Calculated properties

crystal; system; functional; remark; result
polar orthorhombic (Pca21) HfO2 with Ca on 6.25% of the cation sites and W on 6.25% of the cation sites; stress-free, one quasi-random Hf28Ca2W2O64 cell, single domain, axis 1 the long one and 3 along the polarization as counted from fluorite; r²SCAN; not checked against measurements; "C44 89 GPa; C55 82 GPa; C66 122 GPa"
Co monomer on Mo(110) with a quarter of the first-layer atoms replaced by Zn; -; r2SCAN+rVV10; "this method missed its lab check on metal adatoms; the added element's arrangement is assumed"; E_ads (vs. isolated atom, negative = bound) -4.098 eV
bare monoclinic HfO2(-111); ligand transfer O* + BBr3 → O-BBr2* + Br*, which hands Br to a top Hf atom (originally bonded to 6 O), 1.31 nm² cell; HSE06-D3(BJ)//r2SCAN+rVV10; "not checked against measurements; a higher saddle may lie on the way; the saddle covers only a later part of the step"; transition-state energy vs. reactants at infinite separation -3.15 eV
sodium- and indium-codoped wurtzite ZnO, with 16.7% and 16.7% of cation sites occupied, respectively; zero stress, one Zn₃₂Na₈In₈O₄₈ special quasirandom structure (SQS), single-domain; r²SCAN; "not checked against measurements; the gap is narrow, which makes responses unsure"; "C11 155 GPa; C12 96 GPa; C13 83 GPa; C33 128 GPa; C44 32 GPa"
In-Ga-Zn oxide (amorphous, 1:1:2 metal atomic ratio); "Ga atom (with a share of the trapped electrons; neighbours O at 1.87, 1.93 and 1.93 Å; nearest metal Zn at 2.58 Å; 1.62 Å from the defect) at an O vacancy (charge 0; the missing O was bonded to 1 Ga and 2 Zn; nearest metals Zn at 1.6 Å, Ga at 1.6 Å, Zn at 2.1 Å, Zn at 3.3 Å and Ga at 3.3 Å)"; r2SCAN ΔSCF; "not checked against measurements; a learned potential made the glass; includes a lasting rearrangement of the glass"; Ga 2p chemical shift in binding energy, referenced to the average of all Ga sites in the defect-free film -0.53 eV
cubic diamond (C); substitutional selenium atom, charge -1, spin 1/2, about Cs symmetry, nucleus: C with 4 C at 1.53 to 1.57 Å, 3.07 Å from the atom with the most spin, mean of 2 alike; r2SCAN on HSE06 geometries; "this charge is never the stable one; probably depends on the cell's size"; local spin population from Voronoi analysis 0.011 electrons
gas-phase reaction MoH2Cp2 + Si(NH2)(OSiH3)3 → MoH(NHSi(OSiH3)3)Cp2 + H2; "second reactant: a molecular model of an amino group on oxide; surface modeled: silicon oxynitride"; transition-state theory with Eckart tunneling on r2SCAN-D4//ωB97X-D3(BJ); not checked against measurements; "log10 k_HPL at 100 °C (k in cm³/molecule/s) -46.7; log10 k_HPL at 200 °C (k in cm³/molecule/s) -40.6; log10 k_HPL at 300 °C (k in cm³/molecule/s) -36.5; log10 k_HPL at 400 °C (k in cm³/molecule/s) -33.6"
interstitial H near the interface of amorphous Al2O3 on SnO(001); 5.3 Å into the SnO layer from interface 2, coordination 1 O (q = +1) and 2 Sn (q = -1); r2SCAN+rVV10; "one site in one model; one charge is only metastable; the same calculation in HSE06 missed its lab check"; "(+1/0) charge transition level above the VBM of SnO 0.42 eV; (+1/-1) charge transition level above the VBM of SnO 0.27 eV; (0/-1) charge transition level above the VBM of SnO 0.12 eV"